Calculations on ScAlO3 perovskite (Pnma) with GGA-PBEsol yield an enthalpy of formation of -3.36 eV/atom.